First-principles data

HSE06+D3(BJ) run on V_O near the a-SiO2/1L-MoS2 interface, within a-SiO2, 5.5 Å beyond interface 2, first shell of 2 Si (remark: one site in one model) finished: spin-only total magnetic moment of the supercell, charge state +2 = 0.00 μB, shortest distance between Si atoms on opposite sides of the vacancy, charge state +2 = 3.87 Å
DD-r2SCAN run on rock-salt MgO, Cu at the Mg position (Cu(Mg)), N↑ − N↓ equivalent to 2 μB at q = +1 and 1 μB at q = 0 finished: (+/0) charge transition level above the VBM = 2.20 eV, (+/0) charge transition level below the CBM = 6.43 eV
HSE06 hybrid DFT run on an O vacancy holding one H in amorphous In-Sb oxide (In:Sb = 5:1), mean over sites (remark: a learned potential made the glass; not checked against measurements) finished: energy change per H on filling the vacancy from H2 gas (negative if energy is released), charge state 0 when empty and +1 when filled, EF = EC = -0.33 eV, energy change per H on filling the vacancy from H2 gas (negative if energy is released), charge state +2 when empty and +1 when filled, EF = EC = 0.31 eV
rev-vdW-DF2 run on Ir(C2H4)2(C5H7O2) on CH3-precovered Ir(211) (6.6 CH3 per nm²), 1.82 nm² cell, acac: acetylacetonate finished: net QTAIM charge on the adsorbate = 0.06 e, adsorbate-induced work function change = -0.11 eV, upper end of the adsorbate's harmonic vibrational spectrum = 3101 cm-1
HSE06 ΔSCF on r2SCAN+rVV10 geometries run on HfO2(-111) (monoclinic, hydroxylated, 2.3 terminal OH + 2.3 bridging OH + 2.3 H2O per nm²), C atom (in C9H17N2Zr; bonded to 3 H and N; one of 4 alike) of the adsorbed product of the step O-H* + ZrCp(NMe2)3 → O-Zr(C5H5)(NMe2)2* + HNMe2, coverage = 0.76/nm2 (remark: its lab check passed, but had no case like this; the product may have lower forms) finished: C 1s BE (vs. E_vac of the adsorbate-free surface, one-point calibration to experiment) = 290.06 eV
HSE06-D3(BJ)//r2SCAN+rVV10 with a ωB97M-V cluster correction run on Si(100)-2×1 with the dangling bond of every dimer atom saturated by one Cl, etch step Cl(g) → Cl (on the site's own Si), with the surface's Ge-Si parted (the first reaction of Cl• near the Si-Si back bond of (*Ge)(*Si)SiCl2; once the site has reacted with 1 Cl2; Ge in place of one of the site's Si neighbours), 1.18 nm² surface cell (remark: r2SCAN+rVV10 missed its lab check on barriers; another bond may react more easily; includes the strain of a crowded layer; its electronic state is in doubt; semilocal DFT tends to lower or remove radicals' barriers) finished: reaction barrier measured from the adsorbed initial state = 0.07 eV, energy barrier for the reverse reaction = 2.62 eV
r2SCAN+rVV10 run on hydroxylated In2O3 (bixbyite) (111), 3.4 bridging OH/nm^2, reaction O-InMe2* + O3 → O-InMe(CH2-OOOH)* (oxidant's insertion; following O-H* + InMe3 → O-InMe2* + CH4; the grafted In is bonded to one O and one OH of the surface), 1.78 nm² surface cell finished: d(C–O) at the TS (bond formed) = 3.38 Å, d(H–O) at the TS (bond formed) = 1.18 Å, R(C-H) in the transition-state geometry, bond broken = 1.36 Å, lower bound on the TS imaginary frequency = 921 cm-1
r2SCAN+rVV10 run on bare GaN(10-10), reaction H2O → OH* + H* (dissociative adsorption), 0.99 nm² cell finished: ZPE(product) − ZPE(separated reactants) = 0.10 eV
r2SCAN on HSE06 geometries run on zircon-type HfSiO4, Si–H defect pair (Si(Hf)–H(i)), charge 0, spin 1/2, about C1 symmetry, nucleus: O with 2 Si at 1.66 to 1.70 Å and 1 Hf at 2.35 Å, 1.7 Å from the atom with the most spin (remark: this charge is never the stable one; in a test radical the isotropic part was over 25% off the all-electron value) finished: isotropic hyperfine interaction with the oxygen-17 nucleus = -66.5 MHz, ¹⁷O anisotropic hfi parameter (A∥ − a)/2 = -7.71 MHz
r2SCAN meta-GGA run on a-In-Zn-O (cation ratio In:Zn = 2:1), O atom (bonded to 3 In and 1 Zn; 2.94 Å from the defect) at an O vacancy (charge +2; the missing O was bonded to 3 In; nearest metals In at 2.1 Å, In at 2.5 Å, In at 2.8 Å, Zn at 3.0 Å and Zn at 3.3 Å) (remark: such values missed their lab check; a learned potential made the glass; includes a lasting rearrangement of the glass) finished: ¹⁷O quadrupolar coupling constant C_Q = -1.34 MHz, quadrupole asymmetry parameter η = 0.76
rev-vdW-DF2 run on (0001) face of titanium with one zirconium atom incorporated substitutionally in its first atomic layer (remark: this method missed its lab check on pure metals; magnetic, but relaxed without spin) finished: energy to replace one titanium atom with zirconium using the elemental solids as reservoirs = -0.15 eV, E_seg (vs. equivalent site 4.5 Å deep, negative when this site is preferred) = -0.33 eV
rev-vdW-DF2 with spin-orbit coupling run on bilayer of α-In2Se3-type In2Te3 (fourfold side down) in AbBcA BcCaB stacking, sites labeled bottom to top, uppercase for anions and lowercase for cations (remark: not checked against measurements; rough, as the gap is nearly or fully closed; a layer's own planes slip at some shifts, so it may keep its form only by symmetry) finished: Ev(Γ) vs. top-surface vacuum level = -5.484 eV, share of the VBM partial charge density in layer 1 from the bottom = 72 %, share of the VBM partial charge density in layer 2 from the bottom = 28 %, conduction band minimum at Γ relative to the top vacuum level = -5.468 eV, layer 1 contribution to the CBM (layers counted from the bottom) = 0.00 %, layer 2 contribution to the CBM (layers counted from the bottom) = 100 %
r2SCAN meta-GGA run on GaAlAs2 (P-4m2) with a substitutional Si concentration of 3.4×10²⁰/cm³ (3.12% of Ga lattice sites), ordered alloy supercell, periodic charge-neutral doping, pristine r2SCAN lattice constants, SOC not included (remark: not checked against measurements) finished: dopant-induced shift of the lowest CBM sublevel = -0.148 eV, spectral weight of the lowest CBM-derived level = 35 %, shift with doping of the next-to-lowest level of the split conduction band minimum (CBM) = -0.039 eV, CB-edge spectral weight in the 2nd-lowest split level = 48 %, energy shift upon doping of the third-lowest level of the split conduction band minimum = 0.041 eV, third-lowest split CB-edge level spectral weight = 11 %
RPBE on rescaled r2SCAN geometries run on Ti2N (space group #136), S trapped at a vacancy of N (remark: not checked against measurements; the lowest interstitial has a host atom off its site, which may take a high barrier to reach; in the undisturbed crystal it would dissolve less, bind to vacancies more strongly and perhaps move faster) finished: base-10 logarithm of the number of vacancies per host atom needed to bind half of the sulfur atoms at 100 °C = -24.9, base-10 logarithm of the number of vacancies per host atom needed to bind half of the sulfur atoms at 400 °C = -13.6, base-10 logarithm of the number of vacancies per host atom needed to bind half of the sulfur atoms at 800 °C = -8.4
r2SCAN+rVV10 run on fluorinated alpha-Al2O3(0001), 10.2 F/nm², reaction AlCl* + 2 F* → Al vacancy + AlF2Cl(g) at a top Al atom (originally bonded to 3 F and 3 O), surface: rebuilt, cell area: 1.37 nm² (remark: not checked against measurements; the surface has many rebuilt forms, and lower ones may exist) finished: desorption energy of the etching product = 4.99 eV
HSE06 on r2SCAN geometries run on amorphous In-Ga-Zn oxide (In:Ga:Zn = 4:2:3), O vacancy holding one H (charge 0; as H on metal; the missing O was bonded to 2 In and 2 Zn; nearest metals In at 1.9 Å, Zn at 2.2 Å, In at 2.3 Å, Zn at 2.3 Å and In at 3.3 Å) (remark: not checked against measurements; a learned potential made the glass; this form is never the stable one in HSE06) finished: rms EPR linewidth ΔB_rms (whole pattern, In, Ga and H hyperfine structure) = 389.6 mT, overall ESR hyperfine broadening from In, Ga and H nuclei (standard deviation σ, single dominant nucleus excluded) = 108.8 mT, spin participation ratio (as a fraction of a cell of about 170 atoms) = 0.041